First-principles data

r2SCAN+U predicts that Na4Mn3Si2O9 [Cm] has a density of 3.27 g/cc and a decomposition energy ΔEd (compound minus competing phases) of 46 meV atom⁻¹.

r²SCAN gives Na2PbTiO4 [C2] (without spin polarization) a density of 4.97 g/cc.

r²SCAN predicts that Pt2CuZn [Fm-3m] has a density of 15.73 g/cc, a decomposition energy ΔEd (compound minus competing phases) of -7 meV atom⁻¹, an E_coh per atom of 4.60 eV per atom and a total DOS at the Fermi energy of 0.16 per eV per atom.

PBE gives RbPdCrF6 [F-43m] a density of 4.16 g/cc, a decomposition energy ΔEd (compound minus competing phases) of 89 meV atom⁻¹, an E_coh per atom of 3.89 eV per atom and a total DOS at the Fermi energy of 0.94 per eV per atom.

BEEF-vdW gives KBaSb [P6_3/mmc] a density of 4.08 g/cc.

r²SCAN gives Ca2CdSb2 [Cmc2_1] a density of 4.83 g/cc, a decomposition energy ΔEd (compound minus competing phases) of -40 meV atom⁻¹ and an E_coh per atom of 3.03 eV per atom.

As measured, NaBF4 (orthorhombic, Cmcm) has a density of 2.47 g/cm³. PBE predicts that NaBF4 [F-43m] has a density of 1.24 g/cc and an E_coh per atom of 4.92 eV per atom.

r²SCAN gives HfNi5 [P6/mmm] a density of 10.57 g/cc, a decomposition energy ΔEd (compound minus competing phases) of 67 meV atom⁻¹, an E_coh per atom of 5.20 eV per atom and a total DOS at the Fermi energy of 0.78 per eV per atom.

As measured, NaYF4 (β, fluorite structure, Fm-3m) has a density of 3.87 g/cm³ (298 K). PBE predicts that sodium yttrium tetrafluoride (NaYF4) [I4_1/amd] has a density of 3.82 g/cc, a decomposition energy ΔEd (compound minus competing phases) of -37 meV atom⁻¹ and an E_coh per atom of 5.33 eV per atom.

r2SCAN+rVV10 gives chromium orthoniobate (CrNbO4) [I4_1md] a density of 5.36 g/cc, a decomposition energy ΔEd (compound minus competing phases) of 11 meV atom⁻¹ and an E_coh per atom of 6.41 eV per atom.

In the lab, KCdCl3 (E24, Pnma) shows a density of 3.33 g/cm³. vdW-DF3-opt2 gives KCdCl3 [R-3m] a density of 2.86 g/cc and a decomposition energy ΔEd (compound minus competing phases) of 88 meV atom⁻¹.

r²SCAN predicts that MgMn2N2 [C2/m] has a density of 5.14 g/cc, a decomposition energy ΔEd (compound minus competing phases) of -6 meV atom⁻¹, an E_coh per atom of 4.25 eV per atom and a total DOS at the Fermi energy of 0.23 per eV per atom.

r²SCAN predicts that HfMn3RuRh3 [R-3m] has a density of 10.65 g/cc, an E_coh per atom of 5.37 eV per atom and a total DOS at the Fermi energy of 0.714 per eV per atom.

r²SCAN predicts that Li2SrCaBi2 [P-3m1] has a density of 5.59 g/cc and an E_coh per atom of 2.91 eV per atom.

r²SCAN predicts that Sr2Ir5B4 [Fmmm] has a density of 12.34 g/cc, a decomposition energy ΔEd (compound minus competing phases) of 13 meV atom⁻¹, an E_coh per atom of 6.46 eV per atom and a total DOS at the Fermi energy of 0.37 per eV per atom.

r²SCAN predicts that RhPdBi4 [I422] has a density of 12.11 g/cc, a decomposition energy ΔEd (compound minus competing phases) of 139 meV atom⁻¹, an E_coh per atom of 3.19 eV per atom and a total DOS at the Fermi energy of 0.50 per eV per atom.